Calculated properties

Si<sub>3</sub>N<sub>4</sub>-covered Si(001), Si atom (bonded to 1 F at 1.65 Å, 1 N at 1.76 Å and 2 Si at 2.35 to 2.42 Å; bonded to the added F; 1.1 Å into the Si from the interface) at an N vacancy with added 2 F (charge +1; 0.2 Å into the Si from the interface) in a stack
functional: HSE06 ΔSCF
remark: atoms' shifts narrowly missed their lab check; one small model of the interface; the frozen core made Si's shifts 12% too large in test molecules
ΔBE(Si 2p) vs. the interior mean of defect-free Si: 2.34 eV

4H-SiC in P63mc, Ti on Si's site next to a vacancy of C, 4H polytype, charge -2, on the C site with 4 Si at 1.88 to 1.90 Å and the Si site with 4 C at 1.88 to 1.89 Å, atom: Si with 3 C at 1.92 to 1.96 Å and 1 Ti at 2.64 Å, 1.8 Å from the defect
functional: PBEsol ΔSCF on r2SCAN geometries
remark: such values missed their lab check; the frozen core may make Si's shifts 10 to 20% too large
silicon 2p core-electron binding energy minus its value at the same site in the defect-free lattice: -1.53 eV
Si 2p binding energy minus its site-averaged value in the defect-free lattice: -1.55 eV

pseudomorphic Si<sub>0.5</sub>Ge<sub>0.5</sub>/Si(001), Si atom (bonded to 3 Si at 2.35 to 2.63 Å and 1 Ge at 2.40 Å; 2.1 Å from the defect's centre; 2.1 Å into the Si0.5Ge0.5 from the interface) at a Ge vacancy (charge -2; 3.5 Å into the Si0.5Ge0.5 from the interface) in a stack
functional: PBEsol ΔSCF on HSE06 geometries
remark: atoms' shifts narrowly missed their lab check; one small model of the interface; the frozen core made Si's shifts 12% too large in test molecules
XPS binding-energy shift of Si 2p from the same atom's defect-free value: -0.61 eV
Si 2p core-level shift in the initial-state approximation, with respect to the same atom in the absence of the defect: -0.42 eV
final-state term of ΔE<sub>B</sub>(Si 2p) relative to the same atom in the defect-free model: -0.19 eV

amorphous Al2O3 on amorphous SiO2, Si atom (bonded to 3 O at 1.61 to 1.64 Å and 1 Si at 2.44 Å; 1.4 Å from the defect's centre; 4.3 Å into the amorphous SiO2 from the interface) at an O vacancy (charge 0; 4.8 Å into the amorphous SiO2 from the interface) in a stack
functional: HSE06 ΔSCF
remark: atoms' shifts narrowly missed their lab check; one small model of the interface; the frozen core made Si's shifts 12% too large in test molecules
silicon 2p binding energy minus its average over the interior of the amorphous SiO<sub>2</sub> lacking the defect: -0.71 eV

Si4O5N2 on Si(001), Si atom (bonded to 3 Si at 2.37 to 2.44 Å; 3.2 Å from the defect's centre; 0.8 Å into the Si from the interface) at an O vacancy with added H (charge -1; 2.1 Å into the amorphous Si4O5N2 from the interface) in a stack
functional: PBEsol ΔSCF on HSE06 geometries
remark: atoms' shifts narrowly missed their lab check; one small model of the interface; the frozen core made Si's shifts 12% too large in test molecules
XPS binding-energy shift of Si 2p from the same atom's defect-free value: -2.08 eV
Si 2p core-level shift in the initial-state approximation, with respect to the same atom in the absence of the defect: -1.73 eV
final-state term of ΔE<sub>B</sub>(Si 2p) relative to the same atom in the defect-free model: -0.35 eV

HfO2/SiO2 on Si(001), Si atom (bonded to 1 O at 1.66 Å, 1 S at 2.13 Å and 2 Si at 2.29 to 2.31 Å; bonded to the added S; 0.8 Å into the Si from the Si/SiO2 interface at the channel's upper face) at a Si dangling bond (backed by two Si and one O) with added SH (charge 0; at the Si/SiO2 interface at the channel's upper face) in a stack
functional: r2SCAN ΔSCF on HSE06 geometries
remark: atoms' shifts narrowly missed their lab check; one small model of the interface; the frozen core made Si's shifts 12% too large in test molecules
XPS binding-energy shift of Si 2p from the same atom's defect-free value: 0.28 eV

o-phase Hf<sub>0.5</sub>Zr<sub>0.5</sub>O<sub>2</sub>(100) on an amorphous SiO<sub>2</sub> layer, Si atom (bonded to 4 O at 1.58 to 1.64 Å; 3.9 Å from the defect's centre; 0.5 Å into the amorphous SiO2 from the interface) at interstitial H (charge +1; 1.0 Å into the amorphous SiO2 from the interface) in a stack
functional: PBEsol ΔSCF on HSE06 geometries
remark: atoms' shifts narrowly missed their lab check; one small model of the interface; the alloy is an ordered stand-in; the frozen core made Si's shifts 12% too large in test molecules
XPS binding-energy shift of Si 2p from the same atom's defect-free value: 0.09 eV
Si 2p core-level shift in the initial-state approximation, with respect to the same atom in the absence of the defect: 0.10 eV
final-state term of ΔE<sub>B</sub>(Si 2p) relative to the same atom in the defect-free model: -0.01 eV

SiO<sub>2</sub> on the (0001) and (000-1) surfaces of 4H-SiC, Si atom (bonded to 3 O at 1.60 to 1.66 Å and 1 C at 2.03 Å; 1.2 Å from the defect's centre; 1.1 Å into the amorphous SiO2 from the interface at the C face (000-1) of 4H-SiC) at an O vacancy (charge 0; 0.7 Å into the amorphous SiO2 from the interface at the C face (000-1) of 4H-SiC) in a stack
functional: r2SCAN ΔSCF on HSE06 geometries
remark: atoms' shifts narrowly missed their lab check; one small model of the interface; the frozen core made Si's shifts 12% too large in test molecules
XPS binding-energy shift of Si 2p from the same atom's defect-free value: -0.33 eV

SiO2 on Si(001), Si atom (bonded to 1 F at 1.59 Å, 1 O at 1.64 Å and 2 Si at 2.33 to 2.37 Å; bonded to the added F; 0.8 Å into the Si from the interface) at a regular Si-Si bond with added 2 F (charge 0; 1.1 Å into the amorphous SiO2 from the interface) in a stack
functional: r2SCAN ΔSCF on HSE06 geometries
remark: atoms' shifts narrowly missed their lab check; one small model of the interface; atoms move off their sites; the frozen core made Si's shifts 12% too large in test molecules
ΔBE(Si 2p) vs. the interior mean of defect-free Si: 2.02 eV

zircon-type HfSiO<sub>4</sub>, (V<sub>O</sub>–Si<sub>Hf</sub>) defect complex, charge -2, atom: Si with 3 O at 1.89 to 2.02 Å, part of the defect
functional: r2SCAN ΔSCF
remark: such values missed their lab check; the frozen core may make Si's shifts 10 to 20% too large
binding-energy shift of the Si 2p photoemission peak from its position in the defect-free material: -1.69 eV
Si 2p BE shift due to initial-state effects, relative to the perfect lattice: -1.67 eV
core-hole screening component of the silicon 2p XPS chemical shift vs. the defect-free crystal: -0.02 eV

HfO<sub>2</sub>-covered Si(001), Si atom (bonded to 1 N at 1.83 Å and 3 Si at 2.34 to 2.47 Å; bonded to the added N; 1.7 Å into the Si from the interface) at a Si dangling bond (backed by three Si) with N in place of the Si (charge 0; 1.0 Å into the Si from the interface) in a stack
functional: PBEsol ΔSCF on HSE06 geometries
remark: atoms' shifts narrowly missed their lab check; one small model of the interface; the frozen core made Si's shifts 12% too large in test molecules
XPS binding-energy shift of Si 2p from the same atom's defect-free value: 0.82 eV
Si 2p core-level shift in the initial-state approximation, with respect to the same atom in the absence of the defect: 0.86 eV
final-state term of ΔE<sub>B</sub>(Si 2p) relative to the same atom in the defect-free model: -0.04 eV

amorphous SiO2 on amorphous InGaZnO4 (model 2), Si atom (bonded to 4 O at 1.61 to 1.64 Å; 6.1 Å from the defect's centre; 1.1 Å into the amorphous SiO2 from the interface) at an O vacancy with added H (charge +3; 0.6 Å into the amorphous InGaZnO4 from the interface) in a stack
functional: PBEsol ΔSCF on HSE06 geometries
remark: atoms' shifts narrowly missed their lab check; one small model of the interface; includes a wider rearrangement of the stack; atoms move off their sites; the passivant doesn't stay bonded at the defect; the frozen core made Si's shifts 12% too large in test molecules
silicon 2p binding energy minus its average over the interior of the amorphous SiO<sub>2</sub> lacking the defect: 0.55 eV
silicon 2p chemical shift excluding final-state screening, referred to the average photoemission line inside the amorphous SiO<sub>2</sub> film without the defect: 0.79 eV
final-state contribution to the Si 2p core-level shift relative to the mean line inside defect-free amorphous SiO<sub>2</sub>: -0.24 eV